Simulation summary

Crystal	Space group	System	Functional	Result
MoTa2B2	P4/mbm	-	r2SCAN	density 13.14 g/cm3; signed distance to the hull of all other phases (positive above) -55 meV per atom; atomization energy per atom 7.55 eV/atom; total DOS at the Fermi energy 0.21 per eV per atom
SnMgCu2Te4	I-42m	temperature: 600, carriers: electrons, doping: 19	r2SCAN	1/τ_POP (electrons, pure crystal, 600 K) 27.3 per ps; electron DP constant 3.4 eV; electronic contribution to the dielectric constant as entered in AMSET 11.9